Computed values

| formula | symmetry | case | theory | result | observed |
|---|---|---|---|---|---|
| Cu4In3GaO8 | P2/m | at 6 GPa | r²SCAN0 | calculated E_g^dir 3.069 eV | - |
| Be3Cd4SeTe6 | Cm | - | GGA-PBEsol | volume 27.6 Å^3/atom | - |
| BiO2 | P42/mnm | at 8 GPa | r²SCAN | calculated VBM–CBM gap 0.00 eV | BiO2 (monoclinic, C2/c) at ambient pressure: optical gap 2.0 eV (powder, UV-Vis diffuse reflectance) |
| MnFe3B4 | Pm | biaxial ε_∥ = +1%, (001) plane | r²SCAN | magnetic moment per atom 0.95 Bohr magnetons per atom | - |